Formula; Case; Method; Remark; Result
SiCl₄ adsorbate on a bare silicon (100) substrate, p(2×2) buckled-dimer surface; adsorbed as the whole molecule, 0.85 per square nanometre; rev-vdW-DF2//r2SCAN+rVV10; "the same calculation in r2SCAN+rVV10 missed its lab check; at best metastable, as a reacted form is lower in r2SCAN+rVV10"; adsorption energy (negative if bound) -0.43 eV
C₂H₆/Cu(111); -; RPBE//rev-vdW-DF2; the same calculation in rev-vdW-DF2 missed its lab check; "adsorption energy (negative if bound) 0.16 eV; formation energy (against CH4(g) and H2(g)) 0.99 eV"
atomic Br/TiN(100), clean surface; θ = 0.86 nm⁻²; vdW-DF2; the same calculation in r2SCAN+rVV10 missed its lab check; "adsorption energy (negative if bound) -3.35 eV; adsorption energy (against half a free Br2 molecule) -2.30 eV"
HF adsorbed on Ge(100)-(2×1) with one SH and one H per dimer, all SH on the same side of the row; adsorbed as the whole molecule, 0.78 per square nanometre; RPBE-D3//r2SCAN+rVV10; not checked against measurements; adsorption energy (negative if bound) -0.42 eV